DFT results

HSE06 predicts that the (1-10) Nb2Se9 surface (space group P-1) (Se-terminated, with Se and Se beneath, from the bulk band edges) has an E_vac − E_VBM of 5.26 eV.
r2SCAN+rVV10 with HSE06 band edges gives an As dopant on a Si site (As_Si) in SiSe2 (silicon(IV) selenide) (space group I4/mcm) a (0/+1) charge transition level above the VBM of 0.52 eV, a (0/+1) charge transition level below the CBM of 1.98 eV, a (-1/0) charge transition level above the VBM of 1.38 eV and a (-1/0) charge transition level below the CBM of 1.12 eV.
r2SCAN with HSE06 band edges predicts that N on the Ga site (N_Ga) in Ga2InN3 (space group Cmc21) has a no-phonon line energy for hole trapping by the defect in charge state +1 of 1.22 eV, a reorganization energy for hole capture by the q = +1 defect of 0.67 eV, a ⟨ħω⟩ (h⁺ capture, initial q = +1) of 47 meV, a lower-bound Huang-Rhys factor for capture of a hole by the defect with charge +1 of 14.2, a classical nonradiative hole-trapping barrier (defect charge +1 before capture) of 0.11 eV and an emission peak energy for radiative hole capture in charge state +1 of 0.55 eV.
r²SCAN predicts that the (010) InSbP4O14 surface (space group Pna21) (O-terminated, with O and PO beneath, from the bulk band edges) has an E_vac − E_VBM of 10.25 eV.
r²SCAN gives a neutral Ga vacancy (V_Ga) in Ga2Nb3 (space group P4/mbm) (Ga-rich) a formation energy of the unrelaxed defect of 3.71 eV and a change in total magnetic moment of 0.0 Bohr magnetons.
r2SCAN+rVV10 with HSE06 band edges gives Sb on the Al site (Sb_Al) in ordered AlSb0.5As0.5 (space group P-4m2) (growth conditions giving the lowest defect formation energy) a ΔE_f(q = +2) with the Fermi energy at the VBM of 0.52 eV, a ΔE_f(q = +1) with the Fermi energy at the VBM of 0.96 eV, a ΔE_f(q = 0) with the Fermi energy at the VBM of 1.85 eV, a ΔE_f(q = -1) with the Fermi energy at the VBM of 3.50 eV and a ΔE_f(q = -2) with the Fermi energy at the VBM of 5.22 eV.
r2SCAN with HSE06 band edges gives a Sb vacancy (V_Sb) in IrSbP (space group P21/c) a (0/+1) charge transition level above the VBM of 0.24 eV, a (0/+1) charge transition level below the CBM of 1.22 eV, a (-1/0) charge transition level above the VBM of 0.76 eV, a (-1/0) charge transition level below the CBM of 0.70 eV, a (-2/-1) charge transition level above the VBM of 0.99 eV and a (-2/-1) charge transition level below the CBM of 0.47 eV.
r2SCAN+rVV10 with HSE06 band edges predicts that Ge on P's site in Sr2AlGeP (space group P21/m) has a no-phonon line energy for hole trapping by the defect in charge state -1 of 0.50 eV, a reorganization energy for hole capture by the q = -1 defect of 0.18 eV, a ⟨ħω⟩ (h⁺ capture, initial q = -1) of 22 meV, a lower-bound Huang-Rhys factor for capture of a hole by the defect with charge -1 of 8.1, a classical nonradiative hole-trapping barrier (defect charge -1 before capture) of 0.14 eV and an emission peak energy for radiative hole capture in charge state -1 of 0.32 eV.
r²SCAN gives a Lu dopant on a Hf site paired with a Ti dopant on a Hf site (Lu_Hf–Ti_Hf) in monoclinic hafnium dioxide (space group P21/c) a (-2/-1) charge transition level above the VBM of 3.63 eV and a (-3/-2) charge transition level above the VBM of 4.66 eV.
r2SCAN+U gives the (130) Fe5CaO7 surface (space group Cmcm) (terminated by CaO (out of CaO3), with 2 O, 2 Fe, 2 O (out of CaO3), 2 Fe, 2 O, 2 Fe, 2 O, 2 Fe, CaO3, 2 Fe, 2 O, 2 O, 2 Fe, CaO3 and 2 Fe beneath, from the bulk band edges) an E_vac − E_CBM of 2.88 eV.
r2SCAN with HSE06 band edges gives a Cl dopant on a S site (Cl_S) in Ag4P2S7 (space group C2/c) (Wyckoff position 8f (0.0, 0.37, 0.6), at the chemical potential limit most favorable to the defect) a ΔE_f(q = +1) with the Fermi energy at the VBM of -0.14 eV, a ΔE_f(q = 0) with the Fermi energy at the VBM of 1.55 eV and a ΔE_f(q = -1) with the Fermi energy at the VBM of 2.92 eV.
r2SCAN+rVV10 gives the (110) CuRb2Br2Cl2 surface (space group Cmce) (terminated by a half layer of Cl, with a half layer of Br, a half layer of Rb, a half layer of Cu, a half layer of Rb, a half layer of Br, a half layer of Cl and Cl beneath, from the bulk band edges) an E_vac − E_CBM of 5.38 eV.
HSE06 gives a C vacancy (V_C) in C10H8Dy2N4O14S (space group C2/c) (8f lattice site located at 0.08, 0.48, 0.09) (remark: 4f levels left out) a (0/+1) charge transition level above the VBM of 0.30 eV, a (0/+1) charge transition level below the CBM of 4.22 eV, a (-1/0) charge transition level above the VBM of 3.48 eV and a (-1/0) charge transition level below the CBM of 1.03 eV.
PBE0 predicts that a C dopant on a B site (C_B) in BN (boron nitride) (space group F-43m) has a metastable (0/+1) charge transition level above the VBM of 5.66 eV and a metastable (-1/0) charge transition level above the VBM of 5.39 eV.
r2SCAN with HSE06 band edges predicts that an As dopant on a S site (As_S) in Cu2AgPS4 (space group Pmn21) (site 4b, x/a = 0.22, y/b = 0.66, z/c = 0.63) (remark: further charges may be stable) has an unpaired-electron count n_unp at a net charge of 0 of 1 and an unpaired-electron count n_unp at a net charge of -1 of 0.00.
DD-RSH-CAM gives a Ca dopant on a Na site (Ca_Na) in AgNa4F5 (space group Immm) (site multiplicity 4, Wyckoff letter i, coordinates 0, 0, 0.2) (remark: further charges may be stable) a (0/+1) charge transition level above the VBM of 6.52 eV and a (0/+1) charge transition level below the CBM of 1.18 eV.
r2SCAN+rVV10 predicts that AcHICl (space group R3m) has an atomic volume of 28.4 A^3/atom.
r²SCAN gives the (105) CdCu2SiS4 surface (space group I-42m) (S-terminated, with Cu, Si, S and S beneath, from the bulk band edges) an E_vac − E_VBM of 5.27 eV.
HSE06 predicts that the (100) face of LiZn(SO4)F (lithium zinc fluorosulphate) (space group Pnma) (O-terminated, with ZnSO2 beneath, from the bulk band edges) has an E_vac − E_VBM of 9.40 eV.
r2SCAN+rVV10 with HSE06 band edges gives a Ge vacancy (V_Ge) in CuLa3GeSe7 (space group P63) a (-4/-2) charge transition level above the VBM of 1.47 eV and a (-4/-2) charge transition level below the CBM of 0.68 eV.
HSE06 gives the (10-14) surface of MgCdSeS (space group R3m) (ending in Mg over S, from the bulk band edges) an E_vac − E_VBM of 5.79 eV.
r²SCAN predicts that Mg on Al's site next to a vacancy of Al in theta-Al2O3 (space group C2/m) (remark: Mg_Al–v_Al can rearrange into a lower defect) has a (-2/-1) charge transition level above the VBM of 0.68 eV.
r2SCAN with HSE06 band edges predicts that Ni on V's site in Sr2V2O7 (space group C2/m) (in the growth that favours it most) has an E_form (E_F at midgap) of 4.43 eV.
DD-RSH-CAM predicts that an O vacancy (V_O) in SnTiBa2O6 (space group Fm-3m) has a (0/+2) charge transition level above the VBM of 3.29 eV and a (0/+2) charge transition level below the CBM of 2.29 eV.
r²SCAN predicts that the (100) In3Rh4Sc surface (space group I4/mmm) (In3Rh4Sc-terminated, with In3Rh4Sc beneath) has a specific surface energy of 1.42 J m-2.
HSE06 gives the (001) face of danburite (CaSi2B2O8) (CaB2O3-terminated, with 2 O beneath, from the bulk band edges) an E_vac − E_VBM of 8.49 eV.
r2SCAN+rVV10 with HSE06 band edges gives Se on the Cd site (Se_Cd) in ordered Cd0.5Zn0.5Se (space group Cm) (2a (0, 0, 0)) a (+1/+2) charge transition level above the VBM of 0.06 eV, a (+1/+2) charge transition level below the CBM of 1.79 eV, a (0/+1) charge transition level above the VBM of 0.47 eV, a (0/+1) charge transition level below the CBM of 1.38 eV, a (-1/0) charge transition level above the VBM of 1.61 eV and a (-1/0) charge transition level below the CBM of 0.23 eV.
r2SCAN with HSE06 band edges gives an O vacancy (Vac_O) in strontium vanadate fluorapatite (SVAP) (site multiplicity 6, Wyckoff letter h, frac. coords 0.53 0.13 0.25) (remark: further charges may be stable) a full width at half maximum of the emission band at 300 K for hole capture at charge +1 of 0.64 eV.
r2SCAN with HSE06 band edges predicts that Pt on the Li site (Pt_Li) in Li2PtI6O18 (space group P3) (1b site at (1/3, 2/3, 0.45), chemical potentials set by the host's decomposition phases) (remark: further charges may be stable) has a ΔE_f(q = +3) with the Fermi energy at the VBM of -2.25 eV, a ΔE_f(q = +2) with the Fermi energy at the VBM of -0.81 eV and a ΔE_f(q = +1) with the Fermi energy at the VBM of 0.75 eV.
r²SCAN gives a neutral Mg vacancy (V_Mg) in C15b Ni4MgLa (Mg-rich) a ΔE_f of 0.46 eV.
r²SCAN predicts that the (101) surface of ThP2 (space group Pnma) (ending in ThP over P) has a P surface-atom displacement along the outward normal, referenced to the slab center of -0.02 Å and a Th surface-atom displacement along the outward normal, referenced to the slab center of -0.25 Å.
r2SCAN+rVV10 with HSE06 band edges gives Mg on In's site in BiInS3 (space group Pnma) (in the growth that favours it most) an E_form (E_F at midgap) of 0.55 eV.